Computed values

| Formula | Space group | Method | Result |
|---|---|---|---|
| orthorhombic thulium cobaltite | - | r2SCAN+U | average on-site force constant of Tm 255 N/m; average on-site force constant of Co 444 N/m; average on-site force constant of O 239 N/m |
| CaMgAu | Pnma | DFT-r2SCAN | average on-site force constant of Ca 58 N/m; average on-site force constant of Mg 62 N/m; average on-site force constant of Au 58 N/m |